Calculated properties

crystal & space group & case & functional & remark & Bader charge of the Cr atom (defect charge -2) [e] \\
\hline
Ge$_4$S$_3$Se & P-1, no. 2 & point defect Cr$_{\mathrm{Ge}}$, ordered alloy, Wyckoff position 2i with 2 S and 1 Se neighbors at an average distance of 2.48 Å & r²SCAN+rVV10 & this charge state isn't settled & 1.01 \\